Computed values

MoCo in R-3m by DFT-PBEsol → electronic density of states near the Fermi level (within about 0.4 eV) 1.149 states/eV per atom, largest single-site spin moment (m_max) 0.917 Bohr magnetons